r²SCAN on r²SCAN+rVV10 geometries run on α-cristobalite SiO2(101) surface with 4.9 single silanol groups per nm², surface O atom (bonded to Si, and to Mo of the adsorbate; 0.2 Å below the adsorbate-free surface's top heavy atom) beside the adsorbed product of the step O-MoCl4* + H2O → O-MoCl3(OH)* + HCl (earlier: MoCl5 binds at O-H and loses Cl as HCl), θ = 0.61 nm⁻² (remark: the product may have lower forms) finished: ground-state Bader charge of O = -1.25 e, q_Bader(O) with the core hole (hole charge included) = -0.79 e
r²SCAN on r²SCAN+rVV10 geometries run on amorphous Al2O3 with a surface OH density of 7.2 nm⁻², surface O atom (bonded to H and Al, and to Si of the adsorbate; 0.3 Å below the adsorbate-free surface's top heavy atom) beside intact adsorbed SiH2, θ = 0.90 nm⁻² (remark: one small patch, and a learned potential made the glass; the surface is metastable, as it has a lower form; at best metastable, as a reacted form is lower; a bond of the surface opens) finished: ground-state Bader charge of O = -1.50 e, q_Bader(O) with the core hole (hole charge included) = -1.05 e
r²SCAN on r²SCAN+rVV10 geometries run on HfO2(-111) (monoclinic, hydroxylated, 2.3 terminal OH nm⁻² + 2.3 bridging OH nm⁻²), O atom (in C9H24HfN3O3; bonded to 2 O, and to Hf of the surface) of the adsorbed product of the step O-Hf(NEtMe)3* + O3 → O-Hf(NEtMe)2(NMeCHMe-OOOH)* (earlier: Hf(NEtMe)4 binds at O-H and loses NEtMe as HNEtMe), θ = 0.76 nm⁻² (remark: the product may have lower forms; less sure, as electrons probably drifted into a level that the hole pulls down) finished: q_Bader(O) with the core hole (hole charge included) = -0.08 e, Bader electron gain ΔN of the adsorbate in response to core ionization (overestimates the transferred charge) = 0.26